manganese platinum antimonide MnPt6Sb (Fm-3m, cubic); r2SCAN; atomic volume 15.8 A^3/atom
NaZnAs (P4/nmm), (100) surface; r2SCAN (remark: on (100), next to As and Zn); energy barrier for dissociating gaseous H2 on the surface (r²SCAN) 0.87 eV; energy barrier for H2 dissociation from the molecularly adsorbed state (r²SCAN) 0.94 eV; ETS for H2 dissociation in r2SCAN 0.87 eV
hafnium copper silicide HfCuSi (Pnma, orthorhombic), (013) surface plane; r2SCAN; work function φ 4.20 eV
La3AlTe6 (Cmc21); r2SCAN+rVV10; atomic volume 35.8 A^3/atom